Calculated properties

Q: What does r²SCAN+rVV10 give for LiBiO2 (lithium bismuth oxide) in No. 129?
A: The in-plane (ab) electron effective mass is 0.16 m_e and the c-axis electron effective mass is 1.7 m_e.

Q: What does r²SCAN+rVV10 give for IrClF4 in P21?
A: The m_e*[010] is 15 m_e and the [101]-direction electron mass is 16 m_e.

Task: estimate the r²SCAN+U result for NiCr2O6 (nickel chromium oxide) in No. 2.
Answer: c-axis electron effective mass 3.6 m_e

Q: What does r²SCAN+rVV10 give for KNaPdCl6 (potassium sodium palladium chloride) in No. 149?
A: The in-plane (ab) electron effective mass is 7.5 m_e and the c-axis electron effective mass is 4.2 m_e.

Task: estimate the r2SCAN meta-GGA result for delafossite CuO2Sc in No. 166.
Answer: in-plane (ab) electron effective mass 0.71 m_e and c-axis electron effective mass 0.84 m_e

Task: estimate the r2SCAN meta-GGA result for Sr3P3N7 in P2/c.
Answer: effective mass of electrons at an angle of 7° to the normal of the ab plane 1.5 m_e, m_e*[010] 1.9 m_e and m_e* (7° from [100]) 2.3 m_e

Task: estimate the r2SCAN meta-GGA result for Na3LaP2 (sodium lanthanum phosphide) in No. 164.
Answer: in-plane (ab) electron effective mass 0.53 m_e and c-axis electron effective mass 8.6 m_e

Task: estimate the r2SCAN meta-GGA result for SrTe3O8 in P42/m.
Answer: in-plane (ab) electron effective mass 1.5 m_e and c-axis electron effective mass 0.31 m_e

Q: What does r2SCAN meta-GGA give for RbCr3S5 (rubidium chromium sulfide) in No. 12?
A: The m_e* (5° from [100]) is 2.4 m_e, the m_e*[010] is 2.4 m_e and the effective mass of electrons at an angle of 5° to the normal of the ab plane is 6.6 m_e.

Q: What does r²SCAN+rVV10 give for CsTlY2S4 (cesium thallium yttrium sulfide) in No. 187?
A: The in-plane (ab) electron effective mass is 0.52 m_e.

Q: What does r2SCAN meta-GGA give for Ruddlesden–Popper Li2Nb2O7Sr in No. 63?
A: The c-axis electron effective mass is 0.33 m_e and the m_e*[010] is 0.35 m_e.

Q: What does r²SCAN+U give for V5O12 (vanadium oxide) in No. 14?
A: The m_e* at 13° from c is 2.9 m_e, the effective electron mass at 13° to the a* axis is 6.0 m_e and the m_e*[010] is 6.3 m_e.

Q: What does r²SCAN+U+rVV10 give for Br9GeMn2Rb3 in No. 164?
A: The in-plane (ab) electron effective mass is 0.33 m_e and the c-axis electron effective mass is 0.53 m_e.

Task: estimate the r²SCAN+rVV10 result for Rb2Hg3Cl8 (rubidium mercury chloride) in No. 12.
Answer: effective mass of electrons at an angle of 28° to the normal of the ab plane 0.59 m_e, m_e*[010] 0.69 m_e and effective electron mass at 10° to the [10−1] direction 0.80 m_e

Task: estimate the r²SCAN+rVV10 result for C9H6Br2Cl2N4O2 in P-1.
Answer: effective electron mass at 29° to the a* axis 3.4 m_e, effective electron mass at 8° to the [10−1] direction 4.7 m_e and conduction-band effective mass 14° off the ac-plane normal 7.1 m_e

Q: What does r²SCAN+rVV10 give for C11H11N3O4 in No. 2?
A: The effective mass of electrons at an angle of 3° to the crystallographic b axis is 1.6 m_e and the effective electron mass at 5° to the a* axis is 5.4 m_e.

Task: estimate the r²SCAN+rVV10 result for RuBr4 (ruthenium bromide) in No. 10.
Answer: effective electron mass at 7° to the [101] direction 4.2 m_e, m_e*[010] 8.3 m_e and effective electron mass at 3° to the [10−1] direction 12 m_e

Task: estimate the r²SCAN+U result for ZnMnF6 (zinc manganese fluoride) in No. 163.
Answer: in-plane (ab) electron effective mass 2.9 m_e and c-axis electron effective mass 1.7 m_e

Q: What does r2SCAN meta-GGA give for Ag2AsPSr2 in No. 187?
A: The in-plane (ab) electron effective mass is 0.042 m_e and the c-axis electron effective mass is 0.32 m_e.

Task: estimate the r²SCAN+rVV10 result for CsRbSiS3 in C2/m.
Answer: effective electron mass at 14° to the [101] direction 0.74 m_e, m_e*[010] 1.2 m_e and effective electron mass at 8° to the [10−1] direction 4.0 m_e

Q: What does r²SCAN+rVV10 give for BaCaAs2 in P-62m?
A: The in-plane (ab) electron effective mass is 4.3 m_e and the c-axis electron effective mass is 0.10 m_e.

Q: What does r2SCAN meta-GGA give for CsLiOs2O8 in C2/m?
A: The m_e* (3° from [100]) is 4.1 m_e, the m_e*[010] is 5.8 m_e and the effective mass of electrons at an angle of 3° to the normal of the ab plane is 25 m_e.

Q: What does r²SCAN+rVV10 give for ZnIn2Se3S in P1?
A: The effective electron mass at 4° to the [1−10] direction is 0.15 m_e, the effective electron mass at 2° to the [111] direction is 0.16 m_e and the effective electron mass at 10° to the [11−1] direction is 0.20 m_e.

Task: estimate the r²SCAN+rVV10 result for C16H12CdN10O6 in No. 2.
Answer: effective electron mass at 21° to the [110] direction 4.6 m_e, effective electron mass at 14° to the [1−1−1] direction 9.3 m_e and effective electron mass at 14° to the [01−1] direction 20 m_e